DFT results

Q: What does DFT (LDA) give for MgCuAg (space group Imma, #74) (remark: doubtful: the cell and its end members may not have kept one structure)?
A: The ΔE_mix vs. Fd-3m MgCu2 and Fd-3m MgAg2 is 21.03 meV atom⁻¹.